formula  space group  case  theory  calculated smallest direct gap [eV]  lab value
Sr2BN2I  #166  -  DFT-LDA  2.712  -
Li2HgSnSSe3  #8  -  r²SCANh  1.887  -
K2PtSe2  #71  +2.25% shear strain between [100] and [010]  r2SCAN meta-GGA  1.815  -
Zn2GaPN4  #82  +3% biaxial strain in the (001) plane, other dimensions held  M06-SX  4.308  -
Bi2PbSnO6  #148  -  M06-SX  2.970  -
zircon-type LuAsO4  -  at 6 GPa  MGGAC  5.364  -
Bi2GeO5  #36  +3% biaxial strain in the (001) plane, other dimensions held  HISS  4.446  Bi2GeO5 (orthorhombic, Cmc21): optical gap = 3.35 eV (powder, nanostructure, from absorption edge near 370 nm, nanosheet microflowers, UV-vis diffuse reflectance)
CsNaAg2Se2  P-3m1  -  M05-2X  3.627  -